Simulation summary

| Compound | Symmetry | Functional | Mean atomic volume [A^3/atom] |
|---|---|---|---|
| Sn₇PdSr₁₆O₃₂ | P2/m, No. 10 | r²SCANh | 14.6 |